Simulation summary

Calculations on the aqueous oxidation of the Si-H bond of Si(AsH2)(SiH3)(OH)-H (a cluster model of silicon with arsenic) by H2O2 (3 further explicit waters, etchant at 1 mol/L, multistep oxidation) with ωB97M-V/SMD//B3LYP-D4 (remark: this method missed its lab check; the change with temperature is unreliable) yield a Gibbs energy barrier at 80 °C (largest rise from the reactants or any minimum reached first) of 138.6 kJ/mol and a log10 of the Eyring rate per bond in s⁻¹ (80 °C, 1 mol/L of etchant) of -7.6.